Calculated properties

(100) VCo₃ surface (space group I4/mmm), film 6.9 angstroms in thickness by DFT-LDA (remark: doubtful: it includes the strain energy of another functional's geometry) => surface energy 3.77 J/m2
ZnCd₃Te₃Se (space group R3m) by r2SCAN+D3(BJ) => hole mass (harmonic mean over directions) 0.247 m_e, energy of mixing from ZnCd3Te4 and ZnCd3Se4 in the P-43m structure 11.94 meV/atom
W₂S₃Se (space group P3m1), neutral Oᵢ center, 36-atom supercell, elemental reference states by PBE+D3(BJ) => formation energy 0.89 eV
HfZrSe₂Te₂ (space group Cm), 2D form, 2 layers thick by PBE+D3(BJ) => mean distance to the nearest neighbour 2.735 Å, height between the outermost atoms 9.778 Å, mean spacing of the layers 6.376 Å
InCu3O2 (space group R-3m), Mg substituting for Cu, 1 in 12 by DFT (PBE) => lattice constant a 6.000 Å, lattice constant c 9.747 Å, mean distance from the doped site to its 2 nearest neighbours 1.922 Å, change in volume per atom 1.011 %
TiSnS₂Se₂ (space group Pm), 2D form, 2 layers thick by PBE+D3(BJ) => cleavage energy 0.40 J/m2
(010) CoPtGeSi surface (space group Pmc2₁), film 18.1 angstroms in thickness by r2SCAN meta-GGA (remark: doubtful: it includes the strain energy of another functional's geometry) => surface energy 1.89 J/m2
(112̄0) TiSiC₂ surface (space group P3m1), film 9.7 angstroms in thickness by PET-OMat-S (machine-learned potential) => surface energy 1.73 J/m2
L12 ScAl₃ (space group Pm3̄m), Ti_Sc center, 12.5% Ti doping by r2SCAN+D3(BJ) => density of states within about 0.4 eV of the Fermi level 0.297 states/eV per atom
(110) Heusler MnNi₂Si surface, film 6.0 angstroms in thickness by DFT (PBE) => surface energy 1.50 J/m2
NbC, (001) film, about 9 Å thick, with Hf for the outermost Nb by PW91 => work function 3.54 eV
ZrSnHf₄O₁₂ (space group I222) by SevenNet-l3i5 (machine-learned potential) => volume 25.2 Å³/atom
(110) Cs₂SiF₆ surface (space group Fm3̄m), film 12.5 angstroms in thickness by HSE06@PBE => ionization potential 9.53 eV
ScTaC2 (space group R-3m) by DFT (PBE) => density of states within about 0.4 eV of the Fermi level 0.158 states/eV per atom
(010) monoclinic NbTe₂ surface (space group C2/m), film 5.5 angstroms in thickness by DFT (PBEsol) => work function 5.15 eV
KNaSe (space group F4̄3m), Sr_K center, 25% Sr doping by WC (remark: doubtful) => net spin moment of the cell 0.480 μB, largest spin moment on one atom 0.014 μB